| Formula | Symmetry | System | Functional | Remark | Result | experimental value |
|---|---|---|---|---|---|---|
| (1 1 0)-oriented zinc-blende aluminum phosphide surface | - | slab thickness = 7.7 Å | DFT-PBEsol | - | surface energy 0.98 J/m² | - |
| 4H-silicon carbide | P6$_{3}$mc | Al on the Si site (site 2 of 2), sublattice concentration 1/16 | PBE+D3 | - | calculated widest gap near the Fermi level 2.021 eV; calculated gap between filled and empty levels 0.000 eV | undoped SiC (4H, P63mc): band gap 3.23 eV (300 K) |
| cubic Ca$_{6}$SiGeN$_{2}$ | Fm$\bar{3}$m | - | LAK | - | volume 22.3 Å³ per atom | - |
| monoclinic In$_{4}$GaP$_{2}$Sb$_{3}$ | Cm | - | DFT (LDA) | - | highest zone-centre vibration of the computed cell 324.0 cm⁻¹; energy of mixing from In5P2Sb3 and Ga5P2Sb3 in the Imm2 structure 18.04 meV/atom | - |
| LaRu2P2 | I4/mmm | (100) surface, 8.1 Å film | DFT (r2SCAN) | - | work function 4.14 eV | - |
| (10$\bar{1}$0)-oriented rhombohedral TiNbRu$_{4}$Al$_{2}$ surface | R$\bar{3}$m | slab thickness = 5.0 Å | DFT-PBE | doubtful: it includes the strain energy of another functional's geometry | surface energy 2.67 J/m² | - |
| triclinic ZnCd$_{3}$Se$_{4}$O$_{12}$ | P$\bar{1}$ | - | PBE+D3 | doubtful | hole mass (harmonic mean over directions) 2.992 m_e | - |
| (11$\bar{2}$0)-oriented rhombohedral zinc germanium nitride surface | R3m | slab thickness = 8.1 Å | hybrid DFT (HSE06) | - | ionization potential 6.17 eV | - |